1. CsLaSn$_{2}$O$_{6}$ in No. 123, under uniaxial strain of -0.5% in the [001] direction: r2SCAN+rVV10 mean electron mass 0.21 electron masses
2. MgTl$_{2}$CdF$_{6}$ in No. 123: GLLB-SC mean electron mass 0.56 electron masses
3. Y6ScAlN8 in P2/m: r2SCAN-L (remark: doubtful) mean electron mass 0.24 electron masses
4. NaAg$_{2}$AlF$_{6}$ in No. 225, at 6 GPa: GLLB-SC mean electron mass 0.53 electron masses
5. LuSeCl in Pmmn: HSE06+D3 (remark: doubtful) mean electron mass 1.79 electron masses
6. Mg$_{2}$CdI$_{6}$ in No. 12, at 8 GPa: rev-vdW-DF2 mean electron mass 0.43 electron masses
7. Be$_{3}$Cd$_{3}$SeTe$_{5}$ in No. 156, in the unit cell of Be$_{3}$Zn$_{3}$SeTe$_{5}$: DFT (LDA) mean electron mass 0.18 electron masses
8. chalcopyrite copper gallium telluride in No. 122, uniaxial ε_[100] = +3%, ε$_{⊥}$ = 0: optB88-vdW (remark: doubtful: the gap is so narrow that the bands may be inverted) mean electron mass 0.03 electron masses
9. moganite (silica) in No. 15: DFT (r2SCAN) mean electron mass 0.50 electron masses [measured: SiO2 (amorphous): electron mass 0.5 m_e (film, tunnelling effective mass, thermally grown thin oxide, Fowler-Nordheim tunnelling)]
10. Pb$_{4}$SSe$_{2}$Te in No. 12: DFT (r2SCAN) (remark: doubtful) mean electron mass 0.16 electron masses
11. zirconium titanate in No. 13, -3% biaxial strain in (010), no Poisson relaxation: DFT-PBEsol mean electron mass 1.72 electron masses
12. GeSi13 in Cm, at 1 GPa: DFT (LDA) (remark: doubtful) mean electron mass 0.25 electron masses
13. Cs$_{2}$LaYO$_{4}$ in No. 10: DFT-PBEsol mean electron mass 0.49 electron masses
14. C$_{2}$H$_{2}$BClF$_{3}$N in No. 2, at 1.5 GPa: r2SCAN+D3(BJ)-ATM (remark: doubtful) mean electron mass 6.47 electron masses
15. BeMn$_{3}$Te$_{4}$ in No. 115, under uniaxial strain of +2.25% in the [110] direction: DFT (r2SCAN) mean electron mass 2.40 electron masses
16. MgZn$_{3}$Se$_{4}$ in No. 215: DFT-PBEsol mean electron mass 0.11 electron masses
17. C$_{4}$H$_{9}$PO$_{4}$S in No. 7, uniaxial ε_[001] = +3%, ε$_{⊥}$ = 0: r2SCAN+rVV10 (remark: doubtful) mean electron mass 3.29 electron masses
18. Mg2CdSn3O6 in Cm, +4.5% shear strain between [100] and [010]: HSE06+D3 mean electron mass 0.29 electron masses
19. Mg$_{2}$BeCd$_{2}$HgS$_{6}$ in No. 6: SCAN mean electron mass 0.23 electron masses
20. Cd$_{2}$Zn$_{4}$S$_{2}$TeSe$_{3}$ in No. 8, under uniaxial strain of -1% in the [001] direction: DFT (r2SCAN) mean electron mass 0.13 electron masses
21. NaCaIrH$_{6}$ in No. 129, (001) biaxial strain, ε = -0.8%: DFT (LDA) mean electron mass 0.53 electron masses
22. calcium pentafluoroaluminate in No. 71: DFT (r2SCAN) mean electron mass 0.61 electron masses
23. Rb$_{2}$SnBrI$_{3}$ in No. 107: DFT-PBEsol mean electron mass 0.14 electron masses
24. CsSrH$_{3}$ in No. 221, in the unit cell of CsCaH$_{3}$: DFT-PBEsol mean electron mass 0.39 electron masses
25. Al$_{7}$P$_{4}$Sb$_{3}$ in No. 146, -3% biaxial strain in (11$\bar{2}$0), no Poisson relaxation: hybrid DFT (HSE06) mean electron mass 0.30 electron masses
26. Be$_{3}$HgS$_{4}$ in No. 215: MS-PBEl mean electron mass 0.22 electron masses
27. KHgTlCl$_{6}$ in No. 149: DFT-PBEsol mean electron mass 0.68 electron masses
28. Cd4SSe2Te in I-42m: r2SCAN-L mean electron mass 0.10 electron masses
29. RbCrS$_{2}$O$_{8}$ in No. 147: hybrid DFT (HSE06) (remark: doubtful) mean electron mass 6.44 electron masses
30. C$_{4}$Cl$_{3}$CoO$_{4}$Ge in No. 146, at 1.5 GPa: r2SCAN+D3(BJ) mean electron mass 2.02 electron masses
31. C$_{12}$H$_{16}$Cl$_{4}$N$_{2}$O$_{6}$Pt in No. 2, at 2 GPa: rVV10 mean electron mass 1.79 electron masses
32. C$_{12}$H$_{8}$O$_{4}$S$_{4}$ in No. 20, (001) biaxial strain, ε = +2.4%: rVV10 mean electron mass 2.10 electron masses